SbI3, nanosheet, ε_biax = -1.6% in plane by DFT-PBEsol => lowest optical phonon at the zone centre (negative if imaginary) 29.04 cm⁻¹
In4GaAlP6 (space group Cm) by PET-MAD-S 1.6 (machine-learned potential) => lowest optical phonon at the zone centre (negative if imaginary) 55.70 cm⁻¹
Ti2Si3C5 (space group P3m1), under uniaxial strain of +1% in the [0001] direction by DFT-PBEsol => lowest optical phonon at the zone centre (negative if imaginary) 82.60 cm⁻¹
CuBr-IV by optB88-vdW => lowest optical phonon at the zone centre (negative if imaginary) 62.23 cm⁻¹
Ga3InAlN5 (space group Cm) by PET-OMat-S (machine-learned potential) => lowest optical phonon at the zone centre (negative if imaginary) -68.17 cm⁻¹
Mg2Zn5STe6 (space group R3m) by SevenNet-0+D3(BJ) (machine-learned potential) => lowest optical phonon at the zone centre (negative if imaginary) 18.51 cm⁻¹
B2NP (space group P-6m2), constrained to the B2NAs lattice by DFT (LDA) => lowest optical phonon at the zone centre (negative if imaginary) -113.1 cm⁻¹
MoGa7 (space group Fm-3m) by PET-OMat-S (machine-learned potential) => lowest optical phonon at the zone centre (negative if imaginary) 37.27 cm⁻¹
BAs (space group P6_3/mmc) by rev-vdW-DF2 => lowest optical phonon at the zone centre (negative if imaginary) 32.26 cm⁻¹
Pb3SnTi2O9 (space group P4/mmm) by DFT-PBE => lowest optical phonon at the zone centre (negative if imaginary) -210.2 cm⁻¹
MgZnO2 (space group R-3m), +1.5% biaxial (0001) strain at constant perpendicular cell length by PET-OMat-S (machine-learned potential) => lowest optical phonon at the zone centre (negative if imaginary) 143.6 cm⁻¹
Zr3Ag (space group Pm-3m), -1.5% biaxial (001) strain at constant perpendicular cell length by MACE-MPA-0 (machine-learned potential) => lowest optical phonon at the zone centre (negative if imaginary) 106.2 cm⁻¹
Ba3Ti2SnO9 (space group Cmmm) by rigid-ion Morse (force field) => lowest optical phonon at the zone centre (negative if imaginary) 94.23 cm⁻¹
C11b Hf2Cu by DFT-PBE (remark: doubtful: differences from other cells or methods may come from unequal k-meshes, smearings or other settings) => lowest optical phonon at the zone centre (negative if imaginary) 123.0 cm⁻¹
BiRuTi2O6 (space group R3) by PET-OMat-S (machine-learned potential) => lowest optical phonon at the zone centre (negative if imaginary) 65.95 cm⁻¹
CdZnO2 (space group R3m), +2% biaxial strain in the (0001) plane by DFT-PBEsol => lowest optical phonon at the zone centre (negative if imaginary) 63.55 cm⁻¹
CrMn2S3 (space group C2/m) by MACE-MPA-0 (machine-learned potential) => lowest optical phonon at the zone centre (negative if imaginary) 64.54 cm⁻¹
Li2ClBr (space group P3m1), -1% biaxial strain in the (0001) plane by DFT-PBEsol => lowest optical phonon at the zone centre (negative if imaginary) 54.79 cm⁻¹, mean electronic relative permittivity 2.712
CaMg2Bi2 (space group P-3m1), under uniaxial strain of -1% in the [1-100] direction by PET-OMat-S (machine-learned potential) => lowest optical phonon at the zone centre (negative if imaginary) 52.69 cm⁻¹
CaZrPd4P4 (space group C2/m) by SevenNet-0 (machine-learned potential) (remark: doubtful: it relaxed to a cell whose proportions differ from the given one's by over 8%) => lowest optical phonon at the zone centre (negative if imaginary) 46.35 cm⁻¹
In2GaAlSb4 (space group R3m) by SevenNet-l3i5 (machine-learned potential) => lowest optical phonon at the zone centre (negative if imaginary) 25.70 cm⁻¹
KMgSb (space group P4/nmm), -4.5% biaxial strain in the (001) plane by DFT (LDA) => lowest optical phonon at the zone centre (negative if imaginary) 77.20 cm⁻¹, mean electronic relative permittivity 7.845, long-wavelength refractive index (mean over directions) 2.801
ZnCu2 (space group I4/mmm), +2% biaxial strain in the (001) plane by DFT (r2SCAN) => lowest optical phonon at the zone centre (negative if imaginary) 188.8 cm⁻¹
orthorhombic LiInS2, [100]–[010] shear strain: +1.5% by MACE-MPA-0 (machine-learned potential) => lowest optical phonon at the zone centre (negative if imaginary) 55.37 cm⁻¹
Pt2Pd2GeSi3 (space group Pm) by PET-OMat-S (machine-learned potential) => lowest optical phonon at the zone centre (negative if imaginary) 50.03 cm⁻¹
Mn2Cl3Br3, nanosheet by DFT-PBE => lowest optical phonon at the zone centre (negative if imaginary) -106.5 cm⁻¹
NbV (space group Cmmm), +2.4% biaxial (010) strain at constant perpendicular cell length by MACE-MPA-0 (machine-learned potential) => lowest optical phonon at the zone centre (negative if imaginary) 127.8 cm⁻¹
Ti2Ta2Co5Ni (space group P4/mmm) by SevenNet-0 (machine-learned potential) => lowest optical phonon at the zone centre (negative if imaginary) 50.20 cm⁻¹
MgZn3S4 (space group P3m1), -0.75% biaxial strain in the (0001) plane by PET-OMat-S (machine-learned potential) => lowest optical phonon at the zone centre (negative if imaginary) 53.51 cm⁻¹
ZrTiO4 (space group I-4m2), under biaxial strain of -2% in the (001) plane by DFT-PBEsol (remark: doubtful) => lowest optical phonon at the zone centre (negative if imaginary) 27.22 cm⁻¹
Pb4TeSe3 (space group Pm-3m), -3.6% uniaxial deformation along [111], cell otherwise fixed by GFN1-xTB (tight binding) => lowest optical phonon at the zone centre (negative if imaginary) -45.93 cm⁻¹
HgAg6Cl8 (space group Fm-3m) by PET-OMat-S (machine-learned potential) => lowest optical phonon at the zone centre (negative if imaginary) 26.55 cm⁻¹